LiCuInAlTe4 (No. 82) by WC (remark: doubtful: it includes the strain energy of another functional's geometry) => ΔE_mix vs. I-4 Cu2InAlTe4 and I-4 Li2InAlTe4 9.243 meV per atom